Calculated properties

Calculations on NiAlCrO$_4$ [P4$_1$22] with r2SCAN+U yield a distance to the convex hull of 0.0 meV per atom and a density ρ of 4.92 g/cm^3.
With r2SCAN meta-GGA, we obtain for AuSbAs$_2$ [C2/m] an occupation n_5d per Au atom of 9.6, an occupied Au 5d band center relative to the Fermi level of -4.99 eV, an occupation n_5s per Sb atom of 1.8, an occupied Sb 5s band center relative to the Fermi level of -9.23 eV, an occupation n_5p per Sb atom of 3.2 and an occupied Sb 5p band center relative to the Fermi level of -3.52 eV.
With r2SCAN meta-GGA, we obtain for ScZrPd$_2$ [P4/mmm] an absorption cross section per unit volume of a small sphere in water from 400 to 700 nm of 29 μm²/μm³ and an absorption cross section per unit volume of a small sphere in water from 700 to 1350 nm of 5.5 μm²/μm³.
Calculations on AgCu2AsS4 [I-42m] with r2SCAN meta-GGA yield a ⟨V$_{Bader}$⟩(Ag) of 20.8 Å3, a ⟨V$_{Bader}$⟩(Cu) of 13.7 Å3, a ⟨V$_{Bader}$⟩(As) of 15.4 Å3 and a ⟨V$_{Bader}$⟩(S) of 23.0 Å3.
Calculations on ZrGe [Cmcm] with r2SCAN meta-GGA yield an interband contribution to ε$_2$ at 3 eV of 13 and an interband contribution to ε$_2$ at 5 eV of 12.
Calculations on Mg$_6$CuIn$_2$ [P$\bar{6}$2m] with r2SCAN meta-GGA yield a minimum Mg–Cu interatomic distance of 2.65 Å and a minimum Mg–In interatomic distance of 3.03 Å.
Calculations on Na$_2$Ca$_2$WO$_6$ [C2/m] with r2SCAN meta-GGA yield an average electron effective mass of 2.90 m0.
With r2SCAN meta-GGA, we obtain for Y2ZrAu6 [C2/m] a Drude plasma energy ħΩ_p of 3.14 eV, an rms electron group velocity at E$_F$ of 4.54 ×10⁵ m/s, a product of resistivity and mean free path of 24.8 ×10⁻¹⁶ Ω m², a minimum plasma frequency of 2.66 eV, a maximum plasma energy ħω_p of 3.83 eV and a ρλ product along the best axis of 17.8 ×10⁻¹⁶ Ω m².
With r2SCAN+rVV10 shifted to the HSE06 gap, we obtain for CsYMgS$_3$ [Cmcm] an optical absorption edge at 1 μm⁻¹ (direct transitions only) of 3.97 eV, a calculated offset of the absorption onset above the band gap of 0.09 eV, an optical absorption edge at 10 μm⁻¹ (direct transitions only) of 4.32 eV, an α at 589 nm (direct transitions only) of 0.00 per μm and a theoretical maximum power conversion efficiency of a 0.5 μm thick solar cell from direct absorption of 0.0 %.
With r2SCAN + spin-orbit coupling, we obtain for C$_{26}$H$_{22}$N$_4$O$_4$ [P$\bar{1}$] a valence-band spin-splitting energy of 0.00 meV, a linear-in-k valence-band spin-splitting parameter of 0.00 eV Å, a SOC-induced conduction-band spin splitting of 0.00 meV and a k-linear conduction-band spin-splitting coefficient of 0.00 eV Å.
With r2SCAN meta-GGA, we obtain for Pd$_3$Te [Fm$\bar{3}$m] a ⟨q$_{Bader}$⟩(Pd) of -0.10 e and a ⟨q$_{Bader}$⟩(Te) of 0.31 e.
With HSE06 hybrid DFT, we obtain for Na$_4$LiCl$_5$ [C2/m] a calculated electronic band gap of 6.69 eV.
With r2SCAN meta-GGA, we obtain for Y$_3$ScSn$_2$C [Immm] a solar absorptance at zero transmittance of 54 %, a luminous transmittance of a 10 nm thick film of 27 %, a width of the energy range where the principal components of Re ε differ in sign of 0.00 eV and an average imaginary part of the interband relative permittivity (800–2500 nm) of 18.
With r2SCAN meta-GGA, we obtain for RbSmP$_4$O$_{12}$ [C2/c] a hole effective mass at 5° from the c axis of 5.7 m0, a m* of holes at 5° from the normal to (100) of 25 m0 and a b-axis hole mass m$_h$,b of 42 m0.
Calculations on the 193Ir Mössbauer spectrum of PdCrIrO$_6$ [P$\bar{3}$1c] with r2SCAN meta-GGA yield a chemical isomer shift of Ir relative to iridium metal of -0.12 mm/s.
With r2SCAN meta-GGA, we obtain for Ti$_3$GaAl$_2$ [Cmmm] a Drude plasma energy ħΩ_p of 4.62 eV, an rms electron group velocity at E$_F$ of 4.26 ×10⁵ m/s, a product of resistivity and mean free path of 10.2 ×10⁻¹⁶ Ω m², a minimum plasma frequency of 4.00 eV, a maximum plasma energy ħω_p of 4.93 eV and a ρλ product along the best axis of 9.04 ×10⁻¹⁶ Ω m².